Computed values

VZn$_{3}$ (Fmmm) by BLYP => total magnetic moment per atom 0.6 Bohr magnetons per atom
Nb$_{2}$Co (I4/mmm) by N12 => total magnetic moment per atom 0.1 Bohr magnetons per atom
Mn$_{3}$BiI$_{3}$ (Pm), fixed Zn$_{3}$BiI$_{3}$ cell by PBEsol => total magnetic moment per atom 2.1 Bohr magnetons per atom
Mn3Si (P63/mmc) by LDA (remark: not the ground state) => total magnetic moment per atom 1.1 Bohr magnetons per atom
FeIn$_{2}$ (Fmmm), fixed FeSn$_{2}$ cell by HSE06 => total magnetic moment per atom 0.0 Bohr magnetons per atom
Ni2Co3Pd (P-6m2), -1.5% biaxial strain in the (11-20) plane, other dimensions held by HISS (remark: doubtful: the cell isn't fully relaxed) => total magnetic moment per atom 1.3 Bohr magnetons per atom
LaTiO (P4/nmm) by BLYP => total magnetic moment per atom 0.1 Bohr magnetons per atom
CoCuCrS$_{4}$ (P222) by N12-SX => total magnetic moment per atom 0.3 Bohr magnetons per atom
ScCo2Pb (Fm-3m) by PBEsol => total magnetic moment per atom 0.3 Bohr magnetons per atom
NiPtBr6 (R-3) by LAK (remark: not the ground state) => total magnetic moment per atom 0.3 Bohr magnetons per atom
CrSe (P63/mmc) by PBEsol+SOC => total magnetic moment per atom 1.6 Bohr magnetons per atom
SrMoF$_{6}$ (I4/m), uniaxially strained by +1% along [110] by PBEsol => total magnetic moment per atom 0.2 Bohr magnetons per atom